Task: estimate the LAK with a full core hole on r2SCAN geometries result for an O atom (neighbours In at 2.12 Å (which has 6 O), In at 2.18 Å (6 O), In at 2.20 Å (6 O), In at 2.30 Å (6 O)) in amorphous mixed oxide of indium, gallium and zinc in the atomic proportions 10:1:1 (non-defective cell, melt-quench realization 7, spectrum broadened by 1 eV, photon energies calibrated using the experimental ZnO peak) (remark: not checked against measurements; a learned potential made the glass).
Answer: absolute height of the 1st of 3 peaks in the oxygen K-edge absorption spectrum 1.19 Mb, X-ray absorption cross-section σ at the 2nd of 3 O K-edge peaks 0.85 Mb and O K-edge absorption cross section at the 3rd of 3 peaks 0.32 Mb

Q: What does LAK with a full core hole on r2SCAN geometries give for an O atom (neighbours In at 2.07 Å (which has 6 O), In at 2.09 Å (6 O), In at 2.13 Å (6 O)) in amorphous In-Ga-O with In:Ga = 2:1 (non-defective cell, melt-quench realization 7, spectrum broadened by 1 eV, photon energies calibrated using the experimental ZnO peak) (remark: not checked against measurements; a learned potential made the glass)?
A: The absolute height of the 1st of 2 peaks in the oxygen K-edge absorption spectrum is 0.84 Mb and the X-ray absorption cross-section σ at the 2nd of 2 O K-edge peaks is 0.49 Mb.

Q: What does r2SCAN with half a core hole give for an O atom (neighbours Ga at 1.83 Å (which has 4 O), Ga at 1.88 Å (4 O), Ga at 1.92 Å (4 O); 2.42 Å from the defect) at an O vacancy (charge +2; the missing O was bonded to 3 Ga; nearest metals Ga at 2.2 Å, Ga at 2.6 Å, Ga at 2.9 Å, Ga at 3.1 Å and Ga at 3.1 Å) in amorphous In-Ga-O with In:Ga = 1:5 (1 eV smearing, energy calibration from the experimental ZnO peak position) (remark: not checked against measurements; a learned potential made the glass)?
A: The absolute height of the 1st of 3 peaks in the oxygen K-edge absorption spectrum is 1.31 Mb, the X-ray absorption cross-section σ at the 2nd of 3 O K-edge peaks is 1.30 Mb and the O K-edge absorption cross section at the 3rd of 3 peaks is 0.49 Mb.

Q: What does r2SCAN with half a core hole give for an O atom (neighbours In at 2.11 Å (which has 4 O), In at 2.15 Å (6 O), In at 2.18 Å (5 O), In at 2.38 Å (6 O)) in amorphous In-Zn-O with In:Zn = 5:1 (non-defective cell, melt-quench realization 1, spectrum broadened by 1 eV, photon energies calibrated using the experimental ZnO peak) (remark: not checked against measurements; a learned potential made the glass)?
A: The absolute height of the 1st of 3 peaks in the oxygen K-edge absorption spectrum is 1.26 Mb, the X-ray absorption cross-section σ at the 2nd of 3 O K-edge peaks is 1.05 Mb and the O K-edge absorption cross section at the 3rd of 3 peaks is 0.52 Mb.

Q: What does r2SCAN with a full core hole give for an O atom (neighbours In at 2.16 Å (which has 6 O), In at 2.17 Å (6 O), In at 2.29 Å (6 O), In at 2.32 Å (6 O), In at 2.53 Å (6 O)) in amorphous In2O3 (defect-free, quenched sample 5, 1 eV broadening, energy scale calibrated to ZnO's measured peak) (remark: not checked against measurements; a learned potential made the glass)?
A: The absolute height of the 1st of 2 peaks in the oxygen K-edge absorption spectrum is 1.14 Mb and the X-ray absorption cross-section σ at the 2nd of 2 O K-edge peaks is 0.92 Mb.

Q: What does r2SCAN with half a core hole give for an O atom (neighbours Ga at 1.83 Å (which has 4 O), Ga at 1.85 Å (4 O), Zn at 2.04 Å (4 O)) in amorphous Ga-Zn-O with Ga:Zn = 5:1 (non-defective cell, melt-quench realization 2, spectrum broadened by 1 eV, photon energies calibrated using the experimental ZnO peak) (remark: not checked against measurements; a learned potential made the glass)?
A: The absolute height of the 1st of 3 peaks in the oxygen K-edge absorption spectrum is 1.24 Mb, the X-ray absorption cross-section σ at the 2nd of 3 O K-edge peaks is 0.74 Mb and the O K-edge absorption cross section at the 3rd of 3 peaks is 0.62 Mb.

Q: What does LAK with a full core hole on r2SCAN geometries give for an O atom (neighbours Zn at 1.92 Å (which has 4 O), Ga at 2.06 Å (5 O), In at 2.11 Å (6 O), In at 2.12 Å (6 O)) in amorphous In-Ga-Zn oxide (In:Ga:Zn = 3:1:2) (defect-free, quenched sample 7, 1 eV broadening, energy scale calibrated to ZnO's measured peak) (remark: not checked against measurements; a learned potential made the glass)?
A: The absolute height of the 1st of 3 peaks in the oxygen K-edge absorption spectrum is 0.97 Mb, the X-ray absorption cross-section σ at the 2nd of 3 O K-edge peaks is 0.92 Mb and the O K-edge absorption cross section at the 3rd of 3 peaks is 0.35 Mb.

Task: estimate the LAK with a full core hole on r2SCAN geometries result for an O atom (neighbours Zn at 1.96 Å (which has 4 O), In at 2.18 Å (5 O), In at 2.19 Å (6 O), In at 2.20 Å (5 O); 2.42 Å from the defect) at an O vacancy (charge +2; the missing O was bonded to 2 In and 2 Zn; nearest metals Zn at 2.1 Å, In at 2.4 Å, Zn at 2.5 Å, In at 2.7 Å and In at 3.2 Å) in amorphous In-Zn-O with In:Zn = 2:1 (1 eV smearing, energy calibration from the experimental ZnO peak position) (remark: not checked against measurements; a learned potential made the glass).
Answer: absolute height of the 1st of 4 peaks in the oxygen K-edge absorption spectrum 0.83 Mb, X-ray absorption cross-section σ at the 2nd of 4 O K-edge peaks 0.76 Mb, O K-edge absorption cross section at the 3rd of 4 peaks 0.81 Mb and oxygen K-edge X-ray absorption cross section at peak 4 of 4 0.47 Mb

Task: estimate the r2SCAN with a full core hole result for an O atom (neighbours Ga at 1.83 Å (which has 4 O), Ga at 1.86 Å (4 O), Ga at 1.92 Å (5 O)) in amorphous In-Ga-Zn oxide (In:Ga:Zn = 2:3:1) (defect-free, quenched sample 8, 1 eV broadening, energy scale calibrated to ZnO's measured peak) (remark: not checked against measurements; a learned potential made the glass).
Answer: absolute height of the 1st of 2 peaks in the oxygen K-edge absorption spectrum 1.24 Mb and X-ray absorption cross-section σ at the 2nd of 2 O K-edge peaks 0.51 Mb

Task: estimate the LAK with a full core hole on r2SCAN geometries result for an O atom (neighbours Ga at 1.82 Å (which has 4 O), Ga at 1.97 Å (6 O), Ga at 1.98 Å (5 O)) in amorphous Ga2O3 (a-Ga2O3) (non-defective cell, melt-quench realization 5, spectrum broadened by 1 eV, photon energies calibrated using the experimental ZnO peak) (remark: not checked against measurements; a learned potential made the glass).
Answer: absolute height of the 1st of 4 peaks in the oxygen K-edge absorption spectrum 1.08 Mb, X-ray absorption cross-section σ at the 2nd of 4 O K-edge peaks 0.72 Mb, O K-edge absorption cross section at the 3rd of 4 peaks 0.68 Mb and oxygen K-edge X-ray absorption cross section at peak 4 of 4 0.35 Mb

Q: What does LAK with a full core hole on r2SCAN geometries give for an O atom (neighbours Ga at 1.83 Å (which has 4 O), Zn at 1.90 Å (4 O), In at 2.13 Å (5 O)) in amorphous In-Ga-Zn oxide (In:Ga:Zn = 1:2:1) (defect-free, quenched sample 6, 1 eV broadening, energy scale calibrated to ZnO's measured peak) (remark: not checked against measurements; a learned potential made the glass)?
A: The height of the only peak in the O K-edge absorption cross-section is 1.34 Mb.

Q: What does LAK with a full core hole on r2SCAN geometries give for an O atom (neighbours Ga at 1.80 Å (which has 4 O), Ga at 1.86 Å (4 O), Zn at 2.05 Å (5 O); 3.01 Å from the defect) at an O vacancy (charge 0; the missing O was bonded to 1 In and 2 Ga; nearest metals Ga at 1.8 Å, In at 1.8 Å, Ga at 2.8 Å, Ga at 3.3 Å and Zn at 3.3 Å) in amorphous mixed oxide of indium, gallium and zinc in the atomic proportions 1:3:2 (1 eV smearing, energy calibration from the experimental ZnO peak position) (remark: not checked against measurements; a learned potential made the glass)?
A: The absolute height of the 1st of 4 peaks in the oxygen K-edge absorption spectrum is 0.86 Mb, the X-ray absorption cross-section σ at the 2nd of 4 O K-edge peaks is 0.65 Mb, the O K-edge absorption cross section at the 3rd of 4 peaks is 0.79 Mb and the oxygen K-edge X-ray absorption cross section at peak 4 of 4 is 0.46 Mb.